DFT results

Within r2SCAN, tetragonal Ti2MoAl [P4/mmm] is found to have a resistivity times mean free path along worst axis of 17.7 ×10⁻¹⁶ Ω m².